When the (100) face of Ru2ScSr6O12 in C2/m (terminated by a half layer of O, with O beneath) is calculated with r2SCAN meta-GGA, the moment within spheres of topmost atoms (Ru) is 1.31 μB. When the (001) face of TlPr2 in Pmmn (Tl-terminated, with Pr beneath) is calculated with r2SCAN meta-GGA (remark: 4f moments left out), the moment within spheres of topmost atoms (Pr) is 0.06 μB. We ran r2SCAN meta-GGA on the (101) face of InEu2 in Pnma (In-terminated, with Eu and 2 Eu beneath) and found that its moment within spheres of topmost atoms (Eu) is 7.06 μB. When the (101) surface of Mn2As in P4/nmm (ending in Mn over Mn and As) is calculated with r2SCAN meta-GGA, the moment within spheres of topmost atoms (Mn) is 3.87 μB. We ran r2SCAN meta-GGA on the (111) face of Ti in Fmmm (Ti-terminated, with Ti beneath) and found that its moment within spheres of topmost atoms (Ti) is 0.85 μB. When the (010) face of Sr2MnP3O11 in P21/c (terminated by Sr (out of SrMnPO3), with O, O (out of PO3), O, PO2 (out of PO3), MnPO (out of SrMnPO) and 2 O beneath) is calculated with r2SCAN+U, the moment within spheres of topmost atoms (Mn) is 3.33 μB. When the (11-2) surface of CaWF5 in C2/c (ending in 2 F over F) is calculated with r2SCAN+U, the moment within spheres of topmost atoms (W) is 1.39 μB. When the (010) face of Ba2F5 in Ibam (terminated by a half layer of F, with F and Ba beneath) is calculated with r2SCAN meta-GGA, the moment within spheres of topmost atoms (F) is 0.48 μB.